Relaxed structures from a DFT study of Si on Al's site next to Zr on Al's site in AlN (P63mc)

They can include metastable forms and reference structures, such as a clean host or a free molecule. Learned potentials proposed many of the starting structures, and made any amorphous part.

A periodic cell (Al148N150SiZr, charge +2), relaxed in r2SCAN:
300
Lattice="15.5355 0 0 -7.7677 13.4541 0 0 0 14.9367" pbc="T T T"
Al -0.023 1.796 0.002
Al 3.02 1.781 0.011
Al 9.402 1.802 0.008
Al 12.446 1.794 0.001
Al -1.551 4.486 -0.001
Al 10.886 4.49 0
Al 4.627 4.554 0.008
Al 7.812 4.557 0.005
Al -3.103 7.164 0
Al 3.097 7.192 0.002
Al 6.214 7.194 -0.001
Al 9.334 7.194 0.001
Al -4.655 9.834 0.012
Al -1.57 9.842 0.008
Al 1.558 9.852 0.005
Al 4.66 9.867 -0.001
Al 7.765 9.866 0.002
Si -3.152 12.497 0.008
Al 0.03 12.513 0.014
Al -6.233 12.562 0.007
N -3.115 12.552 1.787
N 0 1.793 1.9
N 3.107 1.787 1.895
N 9.321 1.793 1.899
N 12.43 1.794 1.9
N -1.552 4.484 1.897
N 1.558 4.481 1.896
N 4.662 4.485 1.899
N 7.768 4.487 1.898
N 10.874 4.484 1.898
N -3.106 7.175 1.898
N -0.001 7.176 1.896
N 3.105 7.177 1.901
N 6.214 7.176 1.899
N 9.324 7.178 1.899
N -4.659 9.864 1.9
N -1.558 9.869 1.896
N 1.55 9.866 1.901
N 4.658 9.866 1.899
N 7.769 9.866 1.899
N -6.212 12.556 1.896
N -0.007 12.558 1.896
N 3.102 12.557 1.897
N 6.215 12.557 1.896
N 6.214 1.792 1.965
Al 1.538 0.895 2.503
Al 4.629 0.892 2.52
Al 7.803 0.883 2.534
Al 10.885 0.894 2.499
Al 13.98 0.895 2.494
Al -0.002 3.589 2.492
Al 3.104 3.593 2.499
Al 6.216 3.63 2.533
Al 9.327 3.592 2.501
Al 12.431 3.588 2.492
Al -1.552 6.276 2.491
Al 1.552 6.279 2.491
Al 4.658 6.291 2.498
Al 7.77 6.29 2.498
Al 10.877 6.278 2.493
Al -3.108 8.958 2.499
Al 0.003 8.963 2.494
Al 3.108 8.97 2.495
Al 6.212 8.972 2.492
Al 9.315 8.966 2.497
Al -4.686 11.641 2.492
Al -1.543 11.645 2.492
Al 1.563 11.652 2.499
Al 4.661 11.658 2.49
Al 7.759 11.656 2.493
N 1.555 0.896 4.393
N 4.657 0.881 4.392
N 7.77 0.894 4.409
N 10.872 0.897 4.394
N 13.982 0.896 4.39
N 0.001 3.587 4.388
N 3.111 3.582 4.394
N 6.213 3.59 4.41
N 9.318 3.586 4.396
N 12.428 3.587 4.389
N -1.554 6.278 4.388
N 1.553 6.277 4.388
N 4.66 6.276 4.394
N 7.768 6.277 4.393
N 10.875 6.279 4.389
N -3.107 8.969 4.39
N -0.004 8.971 4.388
N 3.105 8.97 4.391
N 6.214 8.97 4.389
N 9.322 8.972 4.391
N -4.651 11.666 4.377
N -1.566 11.668 4.378
N 1.547 11.662 4.392
N 4.659 11.661 4.388
N 7.77 11.661 4.388
Al -0.004 1.795 4.983
Al 3.1 1.793 4.995
Al 6.215 1.793 4.994
Al 9.328 1.796 4.999
Al 12.43 1.795 4.982
Al -1.554 4.485 4.98
Al 1.551 4.485 4.982
Al 4.656 4.489 4.998
Al 7.772 4.489 4.998
Al 10.878 4.486 4.982
Al -3.106 7.172 4.983
Al -0.001 7.174 4.981
Al 3.104 7.177 4.982
Al 6.213 7.178 4.983
Al 9.323 7.176 4.983
Al -4.66 9.862 4.981
Al -1.556 9.862 4.981
Al 1.552 9.864 4.983
Al 4.66 9.867 4.981
Al 7.765 9.866 4.982
Al -6.217 12.556 4.982
Al -3.11 12.551 5.009
Al 0 12.553 4.996
Al 3.108 12.556 4.984
Al 6.213 12.556 4.981
N 0.001 1.793 6.881
N 3.109 1.79 6.891
N 6.211 1.792 6.894
N 9.317 1.792 6.895
N 12.428 1.794 6.879
N -1.553 4.485 6.878
N 1.553 4.484 6.879
N 4.661 4.483 6.894
N 7.765 4.484 6.894
N 10.875 4.485 6.879
N -3.107 7.176 6.88
N -0.001 7.176 6.879
N 3.105 7.175 6.879
N 6.213 7.176 6.88
N 9.322 7.176 6.88
N -4.66 9.868 6.877
N -1.555 9.868 6.877
N 1.551 9.867 6.88
N 4.659 9.867 6.878
N 7.767 9.867 6.88
N -6.214 12.555 6.878
N -3.109 12.558 6.899
N -0.004 12.558 6.892
N 3.105 12.556 6.881
N 6.214 12.556 6.879
Al 1.548 0.894 7.47
Al 4.66 0.9 7.487
Al 7.765 0.897 7.485
Al 10.879 0.894 7.47
Al 13.98 0.895 7.467
Al -0.002 3.588 7.468
Al 3.101 3.59 7.472
Al 6.213 3.587 7.484
Al 9.326 3.591 7.472
Al 12.43 3.588 7.468
Al -1.553 6.277 7.468
Al 1.552 6.279 7.468
Al 4.659 6.285 7.469
Al 7.767 6.285 7.469
Al 10.875 6.279 7.468
Al -3.108 8.967 7.469
Al -0.001 8.967 7.469
Al 3.107 8.97 7.466
Al 6.212 8.971 7.468
Al 9.319 8.969 7.467
Al -4.669 11.655 7.472
Al -1.552 11.653 7.475
Al 1.556 11.657 7.471
Al 4.661 11.659 7.469
Al 7.764 11.659 7.469
N 1.55 0.892 9.372
N 4.662 0.9 9.4
N 7.76 0.898 9.403
N 10.877 0.894 9.369
N 13.981 0.895 9.367
N -0.001 3.587 9.369
N 3.102 3.588 9.371
N 6.213 3.582 9.4
N 9.326 3.59 9.369
N 12.429 3.588 9.368
N -1.554 6.278 9.369
N 1.552 6.278 9.369
N 4.659 6.284 9.367
N 7.767 6.284 9.368
N 10.875 6.279 9.368
N -3.108 8.97 9.372
N -0.003 8.969 9.371
N 3.106 8.971 9.366
N 6.213 8.971 9.368
N 9.321 8.971 9.368
N -4.668 11.655 9.37
N -1.554 11.653 9.373
N 1.554 11.659 9.371
N 4.66 11.66 9.369
N 7.767 11.66 9.371
Al 3.09 1.799 9.949
Al 9.336 1.8 9.946
Al 4.648 4.497 9.946
Al 7.78 4.496 9.945
Al -3.112 12.541 9.931
Al -0.007 1.795 9.952
Al 6.211 1.796 9.984
Al 12.432 1.795 9.953
Al -1.554 4.485 9.955
Al 1.547 4.488 9.957
Al 10.881 4.488 9.955
Al -3.106 7.172 9.954
Al -0.001 7.174 9.956
Al 3.103 7.179 9.952
Al 6.213 7.18 9.954
Al 9.324 7.178 9.953
Al -4.664 9.86 9.954
Al -1.554 9.858 9.958
Al 1.554 9.862 9.953
Al 4.659 9.866 9.954
Al 7.765 9.865 9.954
Al 0.002 12.542 9.95
Al -6.22 12.553 9.956
Al 3.11 12.555 9.955
Al 6.212 12.557 9.955
N 9.338 1.801 11.847
N 4.644 4.5 11.846
N 7.784 4.5 11.846
N -3.115 12.534 11.83
N -0.006 1.794 11.853
N 3.09 1.794 11.858
N 12.433 1.796 11.853
N -1.552 4.485 11.857
N 1.552 4.484 11.862
N 10.879 4.487 11.858
N -3.105 7.175 11.857
N -0.002 7.177 11.859
N 3.101 7.18 11.853
N 6.214 7.178 11.856
N 9.328 7.182 11.854
N -4.66 9.865 11.864
N -1.557 9.869 11.871
N 1.551 9.862 11.854
N 4.658 9.866 11.856
N 7.768 9.866 11.856
N -0.008 12.536 11.862
N -6.209 12.551 11.87
N 3.103 12.556 11.86
N 6.215 12.556 11.858
N 6.202 1.791 11.969
Al 1.53 0.895 12.438
Al 4.602 0.85 12.372
Al 7.822 0.871 12.388
Al 10.892 0.895 12.439
Al 13.979 0.895 12.442
Al -0.004 3.588 12.443
Al 3.102 3.592 12.435
Al 9.331 3.595 12.437
Al 12.433 3.588 12.443
Al 6.214 3.658 12.385
Al -1.553 6.276 12.443
Al 1.552 6.281 12.443
Al 4.653 6.299 12.438
Al 7.774 6.298 12.438
Al 10.877 6.28 12.443
Al -3.109 8.959 12.442
Al 0.002 8.966 12.442
Al 3.107 8.97 12.442
Al 6.212 8.974 12.443
Al 9.317 8.97 12.441
Al -4.662 11.648 12.419
Al 1.562 11.645 12.439
Al -1.57 11.656 12.417
Al 4.662 11.657 12.443
Al 7.762 11.655 12.442
N 4.51 0.699 14.326
N 7.9 0.827 14.302
N 1.518 0.885 14.341
N 10.906 0.89 14.341
N 13.982 0.892 14.343
N 0.004 3.585 14.345
N 3.13 3.562 14.348
N 9.317 3.587 14.347
N 12.431 3.587 14.346
N 6.218 3.751 14.296
N -1.552 6.279 14.344
N 1.555 6.278 14.346
N 4.649 6.313 14.341
N 7.781 6.319 14.341
N 10.875 6.282 14.346
N -3.109 8.965 14.346
N -0.012 8.985 14.347
N 3.104 8.974 14.344
N 6.215 8.979 14.344
N 9.329 8.988 14.344
N 1.55 11.638 14.343
N 4.662 11.658 14.344
N 7.78 11.656 14.345
N -4.592 11.672 14.376
N -1.657 11.719 14.378
Zr 6.21 1.8 14.84
Al 1.549 4.485 14.935
Al -0.003 7.175 14.935
Al 3.115 12.55 14.934
Al 6.214 12.555 14.934

A periodic cell (Al148N150SiZr, charge +1, net moment 1 μB), relaxed in r2SCAN:
300
Lattice="15.5355 0 0 -7.7677 13.4541 0 0 0 14.9367" pbc="T T T"
Al 0.027 1.792 0.009
Al 3.117 1.806 0.002
Al 6.211 1.802 -0.001
Al 9.302 1.844 0.003
Al 12.441 1.834 0.011
Al -1.544 4.493 0.007
Al 1.557 4.485 0
Al 4.659 4.49 0
Al 7.761 4.497 0.003
Al -3.109 7.172 0
Al -0.013 7.154 0.006
Al 3.109 7.18 0.002
Al 6.223 7.158 0.005
Al 1.495 9.803 0.01
Al 4.721 9.824 0.013
Al -4.661 9.865 0.003
Al -1.571 9.858 -0.001
Al 7.771 9.855 0.007
Si 6.302 12.546 0.02
Al -6.183 12.582 0.016
Al -3.136 12.561 0.005
Al -0.1 12.56 0.016
N 6.235 12.557 1.8
N 0.002 1.791 1.899
N 3.108 1.798 1.901
N 6.214 1.795 1.899
N 9.32 1.794 1.898
N 12.431 1.784 1.897
N -1.552 4.48 1.904
N 1.554 4.484 1.898
N 4.66 4.487 1.9
N 7.768 4.485 1.902
N 10.877 4.479 1.896
N -3.107 7.172 1.9
N -0.003 7.168 1.905
N 3.107 7.179 1.9
N 6.217 7.174 1.903
N 9.321 7.176 1.898
N -4.662 9.868 1.902
N -1.558 9.864 1.901
N 1.543 9.857 1.903
N 4.672 9.86 1.9
N 7.769 9.87 1.899
N -6.21 12.562 1.906
N -3.115 12.559 1.904
N -0.016 12.555 1.909
N 3.103 12.534 1.974
Al 1.563 0.903 2.5
Al 4.662 0.9 2.494
Al 7.765 0.897 2.496
Al 10.864 0.888 2.497
Al 13.987 0.91 2.489
Al 0.003 3.592 2.494
Al 3.109 3.592 2.493
Al 6.214 3.589 2.491
Al 9.321 3.589 2.494
Al 12.428 3.588 2.495
Al -1.557 6.275 2.496
Al 1.554 6.278 2.492
Al 4.661 6.279 2.493
Al 7.77 6.276 2.495
Al 10.875 6.276 2.488
Al -3.109 8.965 2.492
Al -0.011 8.961 2.499
Al 3.103 8.97 2.494
Al 6.222 8.959 2.502
Al 9.327 8.964 2.493
Al 1.534 11.648 2.516
Al 4.653 11.642 2.493
Al -4.656 11.657 2.5
Al -1.566 11.656 2.501
Al 7.793 11.65 2.494
N 1.555 0.898 4.392
N 4.66 0.898 4.391
N 7.769 0.896 4.395
N 10.876 0.9 4.396
N 13.983 0.884 4.378
N 0.001 3.585 4.39
N 3.107 3.589 4.391
N 6.213 3.589 4.39
N 9.321 3.586 4.392
N 12.43 3.582 4.391
N -1.555 6.276 4.393
N 1.554 6.278 4.39
N 4.661 6.28 4.391
N 7.769 6.279 4.392
N 10.874 6.276 4.387
N -3.11 8.967 4.39
N -0.002 8.967 4.396
N 3.109 8.975 4.393
N 6.217 8.968 4.394
N 9.32 8.97 4.389
N -4.664 11.659 4.395
N -1.559 11.658 4.398
N 1.545 11.654 4.408
N 4.682 11.661 4.386
N 7.762 11.665 4.381
Al 0.002 1.793 4.98
Al 3.11 1.797 4.983
Al 6.213 1.796 4.98
Al 9.322 1.794 4.986
Al 12.427 1.791 4.983
Al -1.553 4.483 4.981
Al 1.555 4.485 4.982
Al 4.661 4.486 4.981
Al 7.767 4.484 4.98
Al 10.875 4.484 4.98
Al -3.109 7.173 4.981
Al -0.001 7.172 4.982
Al 3.107 7.176 4.981
Al 6.215 7.172 4.984
Al 9.322 7.174 4.981
Al -4.661 9.864 4.983
Al -1.557 9.863 4.984
Al 1.55 9.862 4.992
Al 4.665 9.865 4.986
Al 7.769 9.865 4.983
Al -6.212 12.56 4.983
Al -3.11 12.559 4.984
Al -0.005 12.556 4.99
Al 3.109 12.555 4.97
Al 6.218 12.555 5
N 0 1.793 6.877
N 3.106 1.795 6.882
N 6.212 1.796 6.878
N 9.324 1.793 6.887
N 12.43 1.791 6.884
N -1.552 4.483 6.879
N 1.553 4.485 6.881
N 4.66 4.486 6.88
N 7.767 4.485 6.878
N 10.876 4.485 6.877
N -3.108 7.175 6.879
N 0 7.173 6.88
N 3.107 7.176 6.879
N 6.214 7.177 6.882
N 9.322 7.177 6.88
N -4.662 9.866 6.882
N -1.557 9.865 6.88
N 1.553 9.867 6.892
N 4.662 9.87 6.886
N 7.769 9.868 6.879
N -6.216 12.558 6.879
N -3.11 12.559 6.881
N 0 12.556 6.89
N 3.109 12.556 6.879
N 6.214 12.556 6.893
Al 1.554 0.898 7.47
Al 4.66 0.899 7.469
Al 7.763 0.899 7.465
Al 10.876 0.892 7.475
Al 13.986 0.901 7.47
Al 0.001 3.588 7.469
Al 3.107 3.59 7.47
Al 6.213 3.589 7.468
Al 9.321 3.592 7.465
Al 12.428 3.59 7.465
Al -1.555 6.278 7.467
Al 1.554 6.279 7.469
Al 4.66 6.279 7.47
Al 7.768 6.279 7.468
Al 10.875 6.279 7.469
Al -3.109 8.967 7.47
Al -0.005 8.966 7.467
Al 3.108 8.966 7.469
Al 6.217 8.969 7.47
Al 9.322 8.968 7.471
Al -4.661 11.66 7.469
Al -1.558 11.658 7.468
Al 1.556 11.662 7.477
Al 4.655 11.661 7.48
Al 7.773 11.658 7.472
N 1.554 0.898 9.372
N 4.659 0.899 9.368
N 7.761 0.901 9.361
N 10.877 0.893 9.391
N 13.989 0.9 9.365
N 0.002 3.587 9.371
N 3.107 3.59 9.37
N 6.213 3.59 9.367
N 9.321 3.595 9.362
N 12.429 3.591 9.364
N -1.555 6.278 9.365
N 1.555 6.279 9.37
N 4.66 6.281 9.37
N 7.768 6.281 9.367
N 10.874 6.279 9.369
N -3.11 8.968 9.369
N -0.006 8.967 9.364
N 3.11 8.967 9.368
N 6.217 8.972 9.372
N 9.319 8.97 9.373
N -4.664 11.66 9.369
N -1.561 11.658 9.365
N 1.559 11.665 9.393
N 4.652 11.664 9.392
N 7.772 11.658 9.37
Al 9.308 1.804 9.94
Al 12.441 1.803 9.944
Al 1.549 9.853 9.944
Al -0.015 12.563 9.943
Al 6.222 12.561 9.937
Al 0.004 1.797 9.959
Al 3.109 1.797 9.956
Al 6.21 1.798 9.956
Al -1.552 4.488 9.953
Al 1.555 4.487 9.958
Al 4.661 4.487 9.957
Al 7.765 4.488 9.953
Al 10.874 4.486 9.955
Al -3.108 7.175 9.956
Al -0.002 7.173 9.954
Al 3.107 7.175 9.962
Al 6.215 7.174 9.954
Al 9.321 7.175 9.957
Al -4.661 9.866 9.956
Al -1.557 9.865 9.956
Al 4.661 9.858 9.954
Al 7.77 9.867 9.96
Al -6.211 12.559 9.956
Al -3.111 12.559 9.954
Al 3.105 12.561 9.995
N 9.299 1.812 11.833
N 12.459 1.805 11.844
N 1.543 9.84 11.837
N -0.027 12.564 11.836
N 6.23 12.561 11.829
N 0 1.791 11.87
N 3.107 1.798 11.858
N 6.209 1.798 11.858
N -1.547 4.487 11.852
N 1.554 4.485 11.86
N 4.659 4.489 11.858
N 7.762 4.491 11.852
N 10.877 4.482 11.859
N -3.107 7.174 11.857
N -0.003 7.167 11.852
N 3.107 7.182 11.866
N 6.216 7.174 11.854
N 9.321 7.178 11.859
N -4.662 9.868 11.858
N -1.558 9.866 11.858
N 4.667 9.854 11.857
N 7.769 9.877 11.872
N -6.215 12.56 11.863
N -3.118 12.561 11.854
N 3.108 12.568 11.967
Al 1.563 0.902 12.445
Al 4.659 0.899 12.445
Al 7.761 0.899 12.438
Al 13.989 0.882 12.421
Al 10.87 0.978 12.395
Al 0.001 3.591 12.444
Al 3.109 3.592 12.445
Al 6.212 3.592 12.445
Al 9.312 3.602 12.443
Al 12.439 3.6 12.442
Al -1.555 6.277 12.444
Al 1.552 6.28 12.446
Al 4.661 6.281 12.446
Al 7.768 6.279 12.445
Al 10.875 6.279 12.445
Al -3.111 8.966 12.446
Al -0.015 8.953 12.442
Al 3.103 8.979 12.447
Al 6.223 8.956 12.444
Al 9.326 8.969 12.446
Al 1.485 11.617 12.4
Al 4.717 11.63 12.422
Al -4.662 11.659 12.443
Al -1.574 11.66 12.444
Al 7.772 11.671 12.428
N 1.563 0.903 14.348
N 4.658 0.899 14.348
N 7.77 0.896 14.345
N 10.885 1.103 14.266
N -0.004 3.572 14.348
N 3.107 3.593 14.346
N 6.212 3.593 14.347
N 9.306 3.621 14.342
N 12.458 3.602 14.344
N -1.558 6.27 14.345
N 1.554 6.281 14.349
N 4.66 6.286 14.348
N 7.771 6.281 14.345
N 10.875 6.28 14.346
N -0.036 8.926 14.343
N 6.244 8.941 14.344
N -3.119 8.963 14.346
N 9.318 8.981 14.347
N 1.311 11.544 14.29
N 4.983 11.618 14.334
N -4.68 11.658 14.346
N -1.617 11.653 14.344
N 13.996 0.782 14.38
N 3.116 9.007 14.357
N 7.751 11.719 14.381
Zr 3.058 12.507 14.713
Al 10.877 4.487 14.931
Al 9.322 7.176 14.935

A periodic cell (Al148N150SiZr, net moment 2 μB), relaxed in r2SCAN:
300
Lattice="15.5355 0 0 -7.7677 13.4541 0 0 0 14.9367" pbc="T T T"
Al 0.019 1.783 0.011
Al 3.114 1.805 0.004
Al 12.431 1.832 0.011
Al 9.287 1.855 0.008
Al -1.543 4.493 0.009
Al 1.554 4.48 0.001
Al 4.657 4.486 0.002
Al 7.756 4.499 0.005
Al 6.226 7.148 0.008
Al -3.105 7.172 0
Al -0.009 7.155 0.006
Al 3.108 7.177 0.003
Al 1.502 9.822 0.005
Al 4.733 9.802 0.027
Al -4.657 9.865 0.003
Al 7.769 9.854 0.007
Al -0.078 12.55 0.009
Si 6.314 12.521 0.034
Al -6.174 12.58 0.02
Al -3.13 12.561 0.005
N 6.255 12.558 1.815
N 0.006 1.792 1.902
N 3.109 1.797 1.903
N 6.212 1.796 1.9
N 9.316 1.801 1.905
N 12.439 1.794 1.899
N -1.549 4.483 1.907
N 1.554 4.482 1.9
N 4.66 4.485 1.902
N 7.765 4.487 1.906
N 10.878 4.482 1.897
N -3.105 7.173 1.901
N -0.001 7.168 1.907
N 3.108 7.172 1.903
N 6.219 7.168 1.908
N 9.323 7.175 1.9
N 4.676 9.848 1.915
N -4.659 9.867 1.904
N -1.555 9.865 1.9
N 1.549 9.856 1.903
N 7.773 9.867 1.902
N -6.201 12.562 1.911
N -3.112 12.56 1.906
N -0.013 12.559 1.907
N 3.125 12.548 1.956
Al 1.564 0.902 2.502
Al 4.663 0.899 2.494
Al 7.767 0.897 2.491
Al 10.872 0.882 2.478
Al 13.987 0.909 2.486
Al 0.003 3.591 2.495
Al 3.109 3.59 2.494
Al 6.213 3.588 2.492
Al 9.321 3.59 2.494
Al 12.429 3.59 2.493
Al -1.554 6.277 2.496
Al 1.554 6.277 2.492
Al 4.661 6.277 2.495
Al 7.771 6.275 2.497
Al 10.877 6.276 2.488
Al -3.104 8.967 2.49
Al -0.003 8.966 2.494
Al 3.105 8.968 2.491
Al 6.224 8.957 2.505
Al 9.329 8.964 2.493
Al 7.8 11.649 2.498
Al -4.651 11.657 2.502
Al -1.556 11.658 2.495
Al 1.562 11.664 2.474
Al 4.655 11.651 2.471
N 1.556 0.898 4.395
N 4.659 0.898 4.392
N 7.767 0.898 4.392
N 10.877 0.905 4.387
N 13.986 0.885 4.378
N 0.001 3.584 4.392
N 3.107 3.588 4.393
N 6.213 3.589 4.391
N 9.322 3.591 4.392
N 12.431 3.586 4.391
N -1.554 6.276 4.394
N 1.555 6.276 4.391
N 4.662 6.278 4.393
N 7.77 6.279 4.395
N 10.875 6.278 4.388
N -3.108 8.967 4.39
N -0.002 8.966 4.392
N 3.11 8.97 4.392
N 6.222 8.965 4.398
N 9.323 8.969 4.391
N -4.661 11.659 4.397
N -1.558 11.658 4.393
N 1.549 11.655 4.387
N 4.687 11.658 4.376
N 7.768 11.663 4.385
Al 3.111 12.555 4.949
Al 0.001 1.792 4.981
Al 3.11 1.796 4.986
Al 6.215 1.795 4.979
Al 9.323 1.794 4.976
Al 12.427 1.791 4.975
Al -1.552 4.484 4.982
Al 1.554 4.485 4.984
Al 4.661 4.485 4.983
Al 7.768 4.484 4.981
Al 10.876 4.485 4.979
Al -3.107 7.174 4.981
Al 0.001 7.174 4.981
Al 3.108 7.176 4.98
Al 6.216 7.172 4.986
Al 9.323 7.174 4.983
Al -4.659 9.864 4.984
Al -1.554 9.865 4.979
Al 1.552 9.868 4.977
Al 4.666 9.867 4.976
Al 7.771 9.864 4.984
Al -6.211 12.559 4.985
Al -3.106 12.558 4.983
Al 0.002 12.554 4.975
Al 6.217 12.553 4.993
N 0 1.793 6.877
N 3.105 1.795 6.884
N 6.21 1.796 6.876
N 9.322 1.795 6.877
N 12.431 1.793 6.876
N -1.552 4.483 6.88
N 1.553 4.484 6.883
N 4.659 4.486 6.882
N 7.766 4.486 6.879
N 10.876 4.487 6.876
N -3.108 7.175 6.88
N 0 7.173 6.879
N 3.107 7.174 6.878
N 6.213 7.176 6.884
N 9.322 7.177 6.882
N -4.662 9.866 6.883
N -1.557 9.865 6.876
N 1.553 9.865 6.878
N 4.662 9.869 6.877
N 7.77 9.868 6.88
N -6.216 12.558 6.882
N -3.11 12.559 6.88
N -0.002 12.557 6.876
N 3.109 12.557 6.861
N 6.215 12.556 6.886
Al 1.552 0.898 7.473
Al 4.66 0.898 7.47
Al 7.765 0.898 7.459
Al 10.875 0.892 7.462
Al 13.983 0.898 7.468
Al 0 3.586 7.472
Al 3.107 3.589 7.473
Al 6.213 3.589 7.469
Al 9.321 3.59 7.463
Al 12.428 3.588 7.464
Al -1.554 6.278 7.468
Al 1.554 6.28 7.471
Al 4.659 6.28 7.472
Al 7.767 6.279 7.47
Al 10.875 6.278 7.471
Al -3.107 8.968 7.47
Al -0.002 8.968 7.463
Al 3.108 8.969 7.464
Al 6.214 8.972 7.471
Al 9.321 8.969 7.474
Al -4.661 11.66 7.471
Al -1.555 11.659 7.464
Al 1.556 11.662 7.462
Al 4.652 11.662 7.471
Al 7.769 11.659 7.474
N 1.55 0.898 9.375
N 4.657 0.899 9.369
N 7.76 0.901 9.353
N 10.874 0.899 9.368
N 13.985 0.897 9.361
N 0 3.584 9.374
N 3.105 3.589 9.372
N 6.211 3.59 9.368
N 9.32 3.596 9.359
N 12.428 3.592 9.362
N -1.555 6.278 9.366
N 1.555 6.279 9.372
N 4.658 6.281 9.371
N 7.767 6.282 9.368
N 10.873 6.28 9.371
N -3.11 8.969 9.369
N -0.007 8.966 9.358
N 3.11 8.968 9.36
N 6.215 8.974 9.37
N 9.318 8.971 9.375
N -4.666 11.661 9.37
N -1.562 11.658 9.359
N 1.551 11.662 9.366
N 4.646 11.666 9.374
N 7.767 11.659 9.37
Al 9.31 1.8 9.94
Al 12.435 1.799 9.943
Al 1.551 9.858 9.94
Al -0.01 12.562 9.942
Al 6.208 12.556 9.945
Al -0.005 1.791 9.967
Al 3.106 1.795 9.959
Al 6.212 1.796 9.957
Al -1.554 4.486 9.956
Al 1.552 4.486 9.961
Al 4.659 4.488 9.96
Al 7.765 4.488 9.955
Al 10.873 4.484 9.957
Al -3.107 7.175 9.958
Al -0.002 7.175 9.955
Al 3.106 7.182 9.966
Al 6.212 7.178 9.957
Al 9.32 7.176 9.96
Al -4.661 9.867 9.959
Al -1.554 9.867 9.956
Al 4.657 9.869 9.96
Al 7.766 9.868 9.965
Al -6.217 12.557 9.96
Al -3.11 12.558 9.955
Al 3.094 12.563 9.986
N 9.298 1.817 11.827
N 12.457 1.811 11.837
N 1.542 9.834 11.825
N -0.031 12.565 11.828
N 6.219 12.552 11.832
N -0.012 1.782 11.878
N 3.102 1.796 11.86
N 6.208 1.798 11.857
N -1.549 4.487 11.853
N 1.55 4.483 11.863
N 4.657 4.489 11.86
N 7.76 4.492 11.852
N 10.876 4.484 11.86
N -3.107 7.174 11.858
N -0.004 7.167 11.852
N 3.107 7.188 11.869
N 6.214 7.175 11.854
N 9.321 7.178 11.861
N -4.661 9.867 11.86
N -1.557 9.866 11.857
N 4.67 9.863 11.854
N 7.77 9.875 11.875
N -6.219 12.557 11.865
N -3.12 12.561 11.853
N 3.069 12.582 11.901
Al 1.554 0.898 12.448
Al 4.659 0.898 12.445
Al 7.768 0.894 12.438
Al 13.964 0.864 12.437
Al 10.876 0.968 12.407
Al -0.005 3.585 12.446
Al 3.106 3.591 12.447
Al 6.212 3.591 12.446
Al 9.311 3.597 12.446
Al 12.436 3.595 12.445
Al -1.553 6.277 12.446
Al 1.553 6.283 12.447
Al 4.659 6.285 12.448
Al 7.765 6.28 12.447
Al 10.875 6.279 12.448
Al -3.108 8.968 12.448
Al -0.008 8.958 12.445
Al 6.216 8.964 12.45
Al 9.324 8.97 12.45
Al 1.493 11.615 12.417
Al -4.663 11.66 12.445
Al -1.567 11.662 12.447
Al 7.759 11.67 12.436
Al 3.108 9 12.457
Al 4.679 11.652 12.478
N 4.654 0.9 14.348
N 7.762 0.898 14.345
N 10.857 1.17 14.269
N 3.105 3.59 14.348
N 6.208 3.592 14.349
N 9.296 3.635 14.345
N 12.462 3.608 14.346
N -1.556 6.27 14.347
N 7.773 6.278 14.346
N 10.877 6.281 14.348
N -0.033 8.919 14.344
N 6.256 8.914 14.347
N -3.115 8.963 14.348
N 1.286 11.525 14.276
N -4.674 11.658 14.347
N -1.62 11.656 14.345
N 13.992 0.768 14.393
N 1.563 0.902 14.352
N -0.006 3.567 14.351
N 1.553 6.274 14.35
N 4.66 6.278 14.351
N 3.12 8.991 14.367
N 9.323 8.979 14.351
N 5.066 11.533 14.369
N 7.779 11.717 14.387
Zr 3.129 12.534 14.59
Al 6.209 1.798 14.935
Al 10.876 4.484 14.93
Al 9.323 7.175 14.935
Al -1.561 9.862 14.932
